Simulation summary

- A-type yttrium sesquioxide, +1% biaxial strain in the (10-10) plane: CHGNet 0.3.0 (machine-learned potential) E(ε) − E(0) 0.263 meV/atom, mean in-plane stress (negative in compression) 0.388 GPa
- Cs2Pb2Br3I3 (space group Pmmm), at 2 GPa: DFT (PBE) average electron effective mass 0.12 m₀
- Pb3WO5BrCl (space group Cmcm), -1% biaxial strain in the (010) plane: PET-OMat-S (machine-learned potential) volume per atom 20 Å³ per atom
- B2 MgY (space group Pm-3m): DFT (PBE) Θ_D (elastic) 273.4 K